Computed values

SCAN predicts that WTeSe [P63mc] (remark: doubtful: it includes the strain energy of another functional's geometry) has an energy of mixing from WTe2 and WSe2 in the P63/mmc structure of 25.53 meV/atom.